DFT results

| crystal | case | theory | remark | thermochemical threshold energy at 0 K [eV] |
|---|---|---|---|---|
| gas-phase dissociative electron attachment e⁻ + SiMe(OH) → Si(OH) + CH3⁻ | - | ωB97M-V//ωB97X-D3(BJ) | not checked against measurements | 3.18 |
| the gas-phase dissociative ionization e⁻ + InHF → InF⁺ + H + 2 e⁻ | - | B2GP-PLYP-D3(BJ)//ωB97X-D3(BJ) | not checked against measurements | 10.62 |
| the gas-phase dissociative ionization e⁻ + SbCl2I → SbClI + Cl⁺ + 2 e⁻ | - | r2SCAN-D4//ωB97X-D3(BJ) | not checked against measurements | 16.31 |
| gas-phase dissociative electron attachment e⁻ + LaCl2(OiPr) → LaCl(OiPr)⁻ + Cl | - | PBE0-D3(BJ)//ωB97X-D3(BJ) | not checked against measurements | 4.39 |
| the gas-phase dissociative electron attachment e⁻ + GeMe3Cl → GeMe2Cl⁻ + CH3 | - | PBE0-D3(BJ)//ωB97X-D3(BJ) | not checked against measurements | 1.41 |
| gas-phase ion-pair formation e⁻ + In(MeCp)Me2 → InMe2⁺ + MeCp⁻ + e⁻ | - | PBE0-D3(BJ)//ωB97X-D3(BJ) | not checked against measurements | 6.69 |
| gas-phase electron-impact dissociative ionization GeF(OH)3 + e⁻ → OH⁺ + GeF(OH)2 + 2e⁻ | - | r2SCAN-D4//ωB97X-D3(BJ) | not checked against measurements | 17.21 |
| the gas-phase dissociative ionization e⁻ + GeMe(OH)2 → GeMe(OH) + OH⁺ + 2 e⁻ | - | B2GP-PLYP-D3(BJ)//ωB97X-D3(BJ) | not checked against measurements | 15.68 |
| the gas-phase dissociative electron attachment e⁻ + In(MeCp)Me → In(MeCp) + CH3⁻ | - | ωB97M-V//ωB97X-D3(BJ) | not checked against measurements | 0.20 |
| reaction XeF2(g) + e⁻ → XeF⁺(g) + F⁻(g) + e⁻ | - | r2SCAN-D4//ωB97X-D3(BJ) | not checked against measurements | 9.76 |
| electron-impact cracking of GeF2Cl2 gas to GeF2Cl⁺ + Cl + 2e⁻ | - | ωB97M-V//ωB97X-D3(BJ) | not checked against measurements | 13.31 |
| gas-phase dissociative electron attachment e⁻ + i-C3F7I → CF3CICF3 + F⁻ | parent molecule: heptafluoro-2-iodopropane | PBE0-D3(BJ)//ωB97X-D3(BJ) | not checked against measurements | 1.03 |